{"compound": "bare TiN(100) against amorphous SiO2 terminated by 4.1 OH per nm²", "system": "initial uptake of tricarbonyl(trimethylenemethane)ruthenium after the inhibitor N,N-dimethylaniline (100 Pa; a full layer wherever it stays), precursor partial pressure 10 Pa", "method": "transition-state theory on optB88-vdW//r2SCAN+rVV10 (no better than guessing on published processes)", "remark": "r2SCAN+rVV10 missed its lab check on sticking probabilities; first steps on ideal surfaces, not a film's selectivity; one patch of a glass that a learned potential made; the limits are for a further step that takes 1 s or no time; the reference surface relaxed to a lower form; the slab has a lower form; this approach missed its lab check on selectivity", "lower-bound log₁₀ uptake-rate ratio, TiN(100)/SiO2, at 150 °C": 2.8, "lower-bound log₁₀ uptake-rate ratio, TiN(100)/SiO2, at 250 °C": -0.2, "lower-bound log₁₀ uptake-rate ratio, TiN(100)/SiO2, at 350 °C": -2.0, "log10(r_TiN(100)/r_SiO2) upper bound (150 °C)": 4.6, "log10(r_TiN(100)/r_SiO2) upper bound (250 °C)": 6.3, "log10(r_TiN(100)/r_SiO2) upper bound (350 °C)": 7.2}